Computed values

Within HSE06 on r2SCAN+rVV10 geometries, Sc-doped wurtzite GaN with Sc on 41.7% of cation sites (stress-free, single Ga28Sc20N48 special quasirandom structure, collective polarization reversal through the hexagonal-BN-like intermediate) is found to have a calculated energy band gap (at the transition state) of 2.8 eV.